| compound | symmetry | system | functional | calculated energy band gap [eV] | expt. |
|---|---|---|---|---|---|
| clinoenstatite (magnesium metasilicate) | No. 14 | [100] axis strained uniaxially by +3.6% | DFT-r2SCAN | 5.36 | unstrained MgSiO3 (enstatite, Pbca): band gap 8.8 eV (300 K, normal-incidence specular reflectance) |